Computed values

| crystal | space group | case | theory | result |
|---|---|---|---|---|
| Mo₂RuAl₅ | No. 123 | neutral point defect V_Ru, supercell size: 32 atoms | r2SCAN | average outward relaxation of the first-neighbor shell around the defect -0.034 Å; largest atomic shift in the host crystal 0.114 Å |
| Zr₂SnS₆ | No. 164 | neutral point defect Sn_S (site 2 of 3), 36-atom host supercell, chemical potentials taken from the elemental phases | rVV10 | ΔEf 1.37 eV |
| AlBiS2 | P2/c | (110) surface, 9.6 Å film | r2SCAN | ionization potential 5.39 eV |
| SmCu2Sn2 | P4/nmm | (100) surface, 4.4 Å film | r2SCAN | magnetic moment per atom 1.19 μB per atom |
| (101) Nb₄BSi surface | No. 124 | 3.8 Å thick | r2SCAN | ⟨dNN⟩ 2.340 Å; film thickness (nucleus to nucleus) 2.464 Å; separation of the closest pair of atoms 1.822 Å |
| (001) In₂BiTe surface | No. 63 | 15.3 Å thick | PET-OMat-S (machine-learned potential) | surface formation energy 0.16 J m⁻² |
| ordered Sn₀.₄Si₀.₂Ge₀.₄ | No. 8 | - | rev-vdW-DF2 | mean density of states in a window of roughly ±0.4 eV centred on EF 0.096 states/eV per atom |
| LaTi₂Rh₂ | No. 139 | point defect Lu_La, 1 out of 5 | BEEF-vdW | mean density of states in a window of roughly ±0.4 eV centred on EF 0.933 states/eV per atom |